First-principles data

According to r2SCAN+D4, LaAsP$_{4}$ (#11) has a net magnetic moment μ of 0.00 μB/atom. According to r2SCAN, Sc5CS4 (I4/m) has a net magnetic moment μ of 0.00 μB/atom. At the r2SCAN level, Cu4MnSe4 (I-42m) shows a net magnetic moment μ of 0.35 μB/atom. According to r2SCAN, Ni$_{2}$BiS (#51) has a net magnetic moment μ of 0.00 μB/atom.